{"compound": "AlN", "system": "complex of substitutional Sc on the Al site and substitutional Be on the Al site (Sc_Al–Be_Al), q = -1", "method": "DFT-r2SCAN", "remark": "such values missed their lab check, which had only other elements", "Al 2p core-electron binding energy shift ΔCEBE referenced to defect-free bulk (initial-state model, mean of 4 atoms at a distance of 2.7 Å from the defect centre) [eV]": -0.60, "Al 2p core-electron binding energy shift ΔCEBE referenced to defect-free bulk (initial-state model, mean of 2 atoms at a distance of 4.0 Å from the defect centre) [eV]": -0.54, "initial-state Al 2p BE shift vs. pristine bulk (one atom, 4.3 Å from defect center) [eV]": -0.55}